DFT results

Boltzmann transport at a constant relaxation time (r2SCAN's bands fitted to HSE06's, with spin-orbit coupling) gives orthorhombic distrontium silicide (temperature: 900, bands: hse06) a Seebeck coefficient without doping at 900 K of -310 μV/K.

Boltzmann transport at a constant relaxation time (r2SCAN's bands fitted to HSE06's, with spin-orbit coupling) gives Ca2CdSb2 in Pnma (temperature: 900, bands: hse06) a Seebeck coefficient without doping at 900 K of -38 μV/K.

Boltzmann transport at a constant relaxation time (r2SCAN's bands fitted to HSE06's, with spin-orbit coupling) gives MgSb2Te4 in R-3m (temperature: 900, bands: hse06) a Seebeck coefficient without doping at 900 K of -81 μV/K.

Boltzmann transport at a constant relaxation time (r2SCAN's bands fitted to HSE06's, with spin-orbit coupling) predicts that Ge2TeSe in R3m (temperature: 900, bands: hse06) has a Seebeck coefficient without doping at 900 K of -39 μV/K.